Calculated properties

Q: What does optB86b-vdW on r²SCAN geometries give for Cd diffusion via vacancies in nickel monosilicide (NiSi) (Pnma) (on Si's site, paired with a vacancy of Si, axes b < a < c) (remark: not checked against measurements)?
A: The solute-vacancy binding energy (positive if they attract) is 0.00 eV.

Q: What does optB86b-vdW on r²SCAN geometries give for Ni migration by the vacancy mechanism in RuSi (Pm-3m) (on Ru's site, paired with a vacancy of Ru) (remark: not checked against measurements)?
A: The solute-vacancy binding energy (positive if they attract) is 0.25 eV.

Task: estimate the RPBE on r²SCAN geometries result for Bi migration by the vacancy mechanism in NbSi2 (P6222) (on Si's site, paired with a vacancy of Si) (remark: not checked against measurements).
Answer: solute-vacancy binding energy (positive if they attract) 0.89 eV

Task: estimate the RPBE on r²SCAN geometries result for In diffusion via vacancies in Ni$_{2}$Al$_{3}$ (P$\bar{3}$m1) (starting from In on Ni's site and a vacancy of Ni, whose lowest pair has In moved to Al's site) (remark: not checked against measurements; the host rearranges differently round the pair and the lone vacancy).
Answer: solute-vacancy binding energy (positive if they attract) 0.89 eV

Q: What does optB86b-vdW on r²SCAN geometries give for La diffusion via vacancies in tungsten (W) (Im$\bar{3}$m) (on W's site, paired with a vacancy of W) (remark: not checked against measurements; may not be converged with the cell's size)?
A: The solute-vacancy binding energy (positive if they attract) is 1.39 eV.

Task: estimate the PBEsol on r²SCAN geometries result for Ir diffusion via vacancies in niobium trialuminide (NbAl$_{3}$) (I4/mmm) (on Al's site, paired with a vacancy of Al) (remark: not checked against measurements).
Answer: solute-vacancy binding energy (positive if they attract) -0.21 eV

Task: estimate the optB86b-vdW on r²SCAN geometries result for Ir diffusion via vacancies in zirconium mononitride (ZrN) (Fm$\bar{3}$m) (on N's site, paired with a vacancy of N) (remark: not checked against measurements).
Answer: solute-vacancy binding energy (positive if they attract) 0.02 eV

Q: What does optB86b-vdW on r²SCAN geometries give for Cr diffusion via vacancies in nickel disilicide (NiSi$_{2}$) (Fm$\bar{3}$m) (on Ni's site, paired with a vacancy of Ni) (remark: not checked against measurements)?
A: The solute-vacancy binding energy (positive if they attract) is 0.06 eV.

Task: estimate the PBEsol on r²SCAN geometries result for Sn diffusion via vacancies in RuTi (Pm$\bar{3}$m) (on Ti's site, paired with a vacancy of Ti) (remark: not checked against measurements).
Answer: solute-vacancy binding energy (positive if they attract) 0.05 eV

Q: What does r2SCAN meta-GGA give for Fe migration by the vacancy mechanism in ScAl (Pm-3m) (on Sc's site, paired with a vacancy of Sc) (remark: not checked against measurements; may not be converged with the cell's size)?
A: The solute-vacancy binding energy (positive if they attract) is 0.21 eV.

Task: estimate the optB86b-vdW on r²SCAN geometries result for K diffusion via vacancies in ruthenium aluminide (RuAl) (Pm$\bar{3}$m) (on Al's site, paired with a vacancy of Al) (remark: not checked against measurements; a structure wasn't relaxed in its final electronic state; the vacancy wasn't relaxed in its final electronic state; in the lowest pair an atom of Ru has filled the Al vacancy and left its own site empty).
Answer: solute-vacancy binding energy (positive if they attract) 1.46 eV

Task: estimate the optB86b-vdW on r²SCAN geometries result for Nb migration by the vacancy mechanism in TiB2 (P6/mmm) (on Ti's site, paired with a vacancy of Ti) (remark: not checked against measurements; may not be converged with the cell's size).
Answer: solute-vacancy binding energy (positive if they attract) 0.26 eV

Q: What does r2SCAN meta-GGA give for Nb diffusion via vacancies in Ti$_{2}$AlN (P6$_{3}$/mmc) (on Al's site, paired with a vacancy of Al) (remark: not checked against measurements)?
A: The solute-vacancy binding energy (positive if they attract) is 0.04 eV.

Q: What does PBEsol on r²SCAN geometries give for Os diffusion via vacancies in tungsten disilicide (WSi$_{2}$) (I4/mmm) (on W's site, paired with a vacancy of W) (remark: not checked against measurements; may not be converged with the cell's size)?
A: The solute-vacancy binding energy (positive if they attract) is 0.28 eV.

Q: What does PBEsol on r²SCAN geometries give for Na diffusion via vacancies in palladium silicide (Pd$_{2}$Si) (P$\bar{6}$2m) (on Pd's site, paired with a vacancy of Pd) (remark: not checked against measurements)?
A: The solute-vacancy binding energy (positive if they attract) is 0.10 eV.

Q: What does RPBE on r²SCAN geometries give for K diffusion via vacancies in scandium trialuminide (Al$_{3}$Sc) (Pm$\bar{3}$m) (on Al's site, paired with a vacancy of Al) (remark: not checked against measurements)?
A: The solute-vacancy binding energy (positive if they attract) is 0.88 eV.